Calculated properties

When tetragonal AuAgTe<sub>2</sub> (No. 123) is calculated with r²SCAN, the formation enthalpy is -0.02 eV/atom. We ran r²SCAN on Ti2IrPd5 (Pbam) and found that its imaginary part of the interband dielectric function at 0.5 eV is 20, its imaginary part of the interband dielectric function at 0.75 eV is 22, its imaginary part of the interband dielectric function at 1 eV is 29, its imaginary part of the interband dielectric function at 1.25 eV is 40, its imaginary part of the interband dielectric function at 1.5 eV is 46 and its imaginary part of the interband dielectric function at 2 eV is 47. When Li3Zn2PtO6 (C2/m) is calculated with r²SCAN, the average volume per atom is 9.3 A^3/atom. We ran r²SCAN on tetragonal Pt<sub>4</sub>PdCa<sub>2</sub>Ge<sub>3</sub> (No. 115) and found that its g(E<sub>F</sub>) is 0.43 per eV per atom. We ran r²SCAN on Y3AgZn8 (R3m) and found that its ρλ along the worst axis is 25.4 ×10⁻¹⁶ Ω m². We ran r²SCAN on BaMg6In6 (Immm) and found that its Ba 5p PDOS per atom integrated over occupied states is 6.0, its occupied Ba 5p band centre relative to E<sub>F</sub> is -13.80 eV, its In 5s PDOS per atom integrated over occupied states is 1.5, its occupied In 5s band centre relative to E<sub>F</sub> is -5.21 eV, its In 5p PDOS per atom integrated over occupied states is 2.7 and its occupied In 5p band centre relative to E<sub>F</sub> is -2.47 eV. When orthorhombic Cu<sub>3</sub>SeS<sub>2</sub> (No. 63) is calculated with r²SCAN, the calculated band gap is 0.00 eV. When Cs3H2I (P-3m1) is calculated with r2SCAN+rVV10 shifted to the HSE06 gap, the n<sub>o</sub>(589 nm) is 1.75 and the c-axis refractive index at 589 nm is 1.78. When Ta2NiP (P21/m) is calculated with r²SCAN, the principal EFG component V<sub>zz</sub> at the Ni site is -2.12 ×10²¹ V/m², the asymmetry parameter η of the Ni EFG tensor is 0.66, the magnitude of C<sub>Q</sub>(Ni) is 8.29 MHz, the highest pure quadrupole resonance frequency of nickel is 4.43 MHz, the principal EFG component V<sub>zz</sub> at the P site is 0.90 ×10²¹ V/m² and the asymmetry parameter η of the P EFG tensor is 0.78. When monoclinic Cu<sub>3</sub>ZrSi<sub>2</sub> (No. 12) is calculated with r²SCAN, the optical dielectric constant (real part, 633 nm) is 5.2 and the ε<sub>2</sub> at 633 nm is 19. When monoclinic Mn<sub>4</sub>OF<sub>8</sub> (No. 9) is calculated with HSE06, the calculated smallest valence-to-conduction band separation at the same k-point is 2.83 eV. When monoclinic Au<sub>2</sub>Pd<sub>6</sub>Ni (No. 12) is calculated with r²SCAN, the volume magnetization μ<sub>0M</sub> is 0.22 T and the electron spin polarisation at ε<sub>F</sub> is -58 %. We ran r²SCAN on monoclinic Ga<sub>3</sub>Pt<sub>2</sub>Mg<sub>2</sub> (No. 12) and found that its optical dielectric constant (real part, 633 nm) is -3.7 and its ε<sub>2</sub> at 633 nm is 19. When triclinic NpCeNa<sub>2</sub>Br<sub>8</sub> (No. 2) is calculated with r2SCAN+U, the average volume per atom is 34.9 A^3/atom. We ran r2SCAN+rVV10 shifted to the HSE06 gap on monoclinic Rb<sub>2</sub>Sn<sub>2</sub>NH<sub>3</sub> (No. 14) and found that its long-wavelength limit of the optical refractive index n<sub>∞</sub> is 2.76, its ε<sub>inf</sub> is 7.61, its refractive index at a wavelength of 589 nm is 4.17, its optical birefringence (λ → ∞) is 0.062, its 589 nm birefringence is 0.589 and its optical absorption edge at 1 μm⁻¹ (direct transitions only) is 1.90 eV. When orthorhombic Al<sub>2</sub>PtNi<sub>5</sub> (No. 55) is calculated with r²SCAN, the formation enthalpy is -0.50 eV/atom.